Calculated properties

AM05 predicts that a sheet of Cd3ZnBr8 (on the lattice of Cd3ZnCl8) has an ionization potential of 6.63 eV. PBEsol predicts that Ti$_{2}$TaVSi$_{4}$ (No. 47) (+0.75% [010] uniaxial strain) has a density of states within about 0.2 eV of the Fermi level of 0.535 states/eV per atom, an energy relative to the unstrained cell of 0.427 meV/atom and a uniaxial stress, positive in tension of 1.099 GPa.